First-principles data

DFT-r2SCAN predicts that a neutral Mg vacancy in Sc4MgGa5 [P4/mmm] (Mg-rich) has an E_form of 0.26 eV.
DFT-HSE06 predicts that the (010) face of C16H26Cu2N4O12 [P-1, no. 2] (terminated by H (out of H2O), with a half-occupied layer of H, C, HO (out of H2O) and H beneath, from the bulk band edges) has an EA of 2.70 eV.
DFT-r2SCAN gives the (210) face of SrGa2As2 [P2/m, no. 10] (Ga-terminated, with 2 Ga beneath, from the bulk band edges) an EA of 2.85 eV.
DFT-r2SCAN gives the (001) face of ErRh2Si2 [I4/mmm, no. 139] (Er-terminated, with Si beneath and, on the other side, Si-terminated, with 2 Rh beneath) a mean surface energy γ of 1.72 J m⁻² and a mean tensile surface stress averaged over in-plane directions of -0.2 N/m.